Calculated properties

Compound & Space group & System & Method & Remark & Result \\
\hline
gaseous AlHMeCl⁻ & - & doublet, anion of: chlorohydrido(methyl)aluminium & ωB97X-D3(BJ) & - & net Hirshfeld charge on the Al atom -0.01 e; Hirshfeld atomic charge of the terminal H on the Al centre -0.23 e; methyl ligand Hirshfeld charge q(Me) -0.35 e; net Hirshfeld charge on the Cl atom -0.41 e; Hirshfeld spin density on Al 0.79; Hirshfeld spin on the terminal H bound directly to the central Al 0.06 \\
perovskite CaTiO3 with 5 Hf for Ti in 8 formula units & - & one quasi-random cell, stress-free, space group P1, pseudocubic axes a ≤ b ≤ c, single domain at 0 K and fixed strain & r2SCAN+rVV10 with PBEsol's Born charges and ε∞ & not checked against measurements; the cell is polar, so this may be a frozen ferroelectric's response; r2SCAN+rVV10 overestimates undoped CaTiO3's permittivity & ε$_{r}$ along b between E = −1 and +1 MV/cm 41.5; P$_{ind}$ along b (E = 1 MV/cm, stiffer sense) 3.44 μC/cm²; volumetric capacitive energy density at 1 MV cm⁻¹ along b, for the field sign giving the smaller induced polarization 1.70 J/cm³; induced polarization along b at 1 MV/cm for the field polarity with the larger response 3.73 μC/cm²; energy stored per unit volume in a 1 MV/cm field along the softer of the ±b directions 1.90 J/cm³ \\
neutral Si atom interacting with a neutral Zn atom in vacuum & - & most stable electronic state found, E = 0 for the dissociated atoms & scalar-relativistic PBE0 & not checked against measurements & pair potential V(r) at r = 0.2 Å 8015.0 eV; pair potential V(r) at r = 0.25 Å 5034.7 eV; pair potential V(r) at r = 0.3 Å 3291.0 eV; pair potential V(r) at r = 0.35 Å 2223.9 eV; pair potential V(r) at r = 0.4 Å 1544.1 eV; pair potential V(r) at r = 0.45 Å 1106.5 eV \\
vacant O site near the boundary between non-crystalline SiO$_{2}$ and non-crystalline InGaZnO$_{4}$ (model 2) & - & 1.8 Å into the amorphous SiO2 from interface 1, total charge 0, reaction: Si-Si + NH3 → Si-NH2 + H-Si & HISS & one path at one site in one model; may include a change elsewhere in the stack; more than one step, with one saddle converged; not checked against measurements & forward activation energy 0.47 eV; reverse barrier 3.01 eV \\
SiO2 on Si(001) & - & Si atom (bonded to 1 N at 1.72 Å and 3 Si at 2.34 to 2.42 Å; bonded to the added N; 0.7 Å into the Si from the interface) at a Si dangling bond (backed by three Si, a model of the Pb1 centre) with added NH2 (charge 0; 0.6 Å into the amorphous SiO2 from the interface) in a stack & HSE06 ΔSCF & atoms' shifts narrowly missed their lab check; one small model of the interface; the frozen core made Si's shifts 12% too large in test molecules & Si 2p binding energy shift with respect to the same atom without the defect 0.24 eV \\
gas-phase reaction SbEt3 → SbEt2 + Et & - & - & a collision-limit estimate on ωB97M(2)//PBE0-D3(BJ) & not checked against measurements & upper bound on log10(k∞/s⁻¹) at 200 °C -6.5; upper bound on log10(k∞/s⁻¹) at 300 °C -1.8; upper bound on log10(k∞/s⁻¹) at 400 °C 1.5 \\
wurtzite-type GaN containing Hf at 12.5% of cation sites and charge-balancing cation vacancies at 4.17% of cation sites & - & zero stress, one Ga$_{40}$Hf$_{6}$N$_{48}$ special quasirandom structure (SQS), single-domain & r2SCAN+rVV10 & this method missed its lab check & piezoelectric coefficient d$_{33}$ 6.7 pm/V; piezoelectric coefficient d$_{31}$ -2.4 pm/V; piezoelectric coefficient d$_{15}$ -3.1 pm/V; d33,f (clamped film, along c) 4.93 pm/V \\
individual Ir atom on the (110) surface of Cu & - & - & RPBE & the same calculation in r2SCAN+rVV10 missed its lab check on metal adatoms; the adatom is metastable, as it's lower once it enters or rearranges the surface & energy of adsorption from the free atom (negative for stable adsorption) -4.793 eV \\
silanol-terminated SiO$_{2}$(101) in the α-cristobalite structure, α$_{OH}$ = 4.9 OH/nm² (single silanols only) & - & reaction O-MoCl4* + H2 → O-MoHCl3* + HCl (co-reactant's ligand exchange; following O-H* + MoCl5 → O-MoCl4* + HCl; the grafted Mo is bonded to one O of the surface), cell cross-section 1.63 nm² parallel to the surface & HSE06-D3(BJ)//r2SCAN+rVV10 with a ωB97M-V cluster correction & not checked against measurements & energy of adsorption before reaction, with negative values for bound states -0.08 eV; ΔE$_{rxn}$ from the separated reactants to the separated products 0.60 eV; product-complex energy relative to the separated reactants (products adsorbed, not yet desorbed) 0.32 eV; product desorption energy 0.29 eV \\
a-InGaZnO$_{4}$ (low density, 5.53 g/cc) & - & Ga atom (neighbours O at 1.80, 1.85 and 1.96 Å; H at 1.56 Å; nearest metal Zn at 2.81 Å; 1.56 Å from the defect) at interstitial H (charge -1; as H on metal; nearest metals Ga at 1.6 Å, In at 2.5 Å, In at 2.5 Å, Zn at 2.6 Å and Ga at 2.6 Å) & LAK on r2SCAN geometries & such values missed their lab check; a learned potential made the glass; usually not the lowest form at this charge & ⁷¹Ga C_Q 25.0 MHz; EFG asymmetry parameter η 0.49 \\
La2RhIn8 & P4/mmm & r2SCAN structure & r²SCAN & - & Fermi velocity averaged over the Fermi surface 7.55 ×10⁵ m/s \\
SiI3CH3 adsorbed on Si-terminated hexagonal MoSi2(10-11) & - & - & r2SCAN+rVV10//rev-vdW-DF2 & the same calculation in rev-vdW-DF2 missed its lab check & E$_{ad}$ (negative = bound) -0.72 eV; E$_{f}$ (vs. CH$_{4}$(g), SiH$_{4}$(g), HI(g), H$_{2}$(g)) -2.75 eV \\
the reaction IrI2* → IrI* + I* on Ir(111) & - & - & rev-vdW-DF2 & this method missed its lab check & activation energy (E$_{a}$) relative to the adsorbed reactant state 0.30 eV \\
alpha-Al$_{2}$O$_{3}$ & - & complex formed by an interstitial H atom and a Zn-on-Al substitution, charge 0, atom: O with 3 Al at 1.82 to 1.88 Å and 1 Zn at 2.28 Å, 2.3 Å from the defect & HSE06 ΔSCF on r2SCAN geometries & such values missed their lab check & O 1s BE shift vs. pristine crystal -0.49 eV \\
ZnF$_{2}$ surface with (110) orientation & - & ligand transfer F* + SiCl4 → Cl* + SiFCl3, which hands Cl to a top Zn atom (originally bonded to 5 F), simulation cell with a 1.65 nm² cross-section parallel to the surface & rev-vdW-DF2//r2SCAN+rVV10 & not checked against measurements & energy of adsorption before the reaction step (negative if bound) -0.61 eV; ΔE$_{rxn}$ (separated reactants → separated products) -0.77 eV; final-state energy before desorption, relative to the separated reactants -0.77 eV; E$_{des}$ of the gaseous product 0.00 eV \\
ferroelectric Pca2_1 Hf$_{0.5}$Zr$_{0.5}$O$_{2}$(001) film sandwiched between W(110) electrodes under short-circuit conditions & - & 6 cation planes thick, ordered alloy, bcc W strained to fit the film, abrupt single-domain model, polarization counted from cubic fluorite, at the interface that the polarization points toward & r2SCAN+rVV10 & not checked against measurements & d(outermost film cations–first electrode plane) 2.55 Å; corrugation of the electrode plane nearest the film 0.32 Å; Bader charge per unit area of the electrode half nearer the interface -0.09 e/nm²; mean O Bader charge (outermost O sites of the film) -1.26 e; max. height of film O above the film's terminating cation layer 0.89 Å \\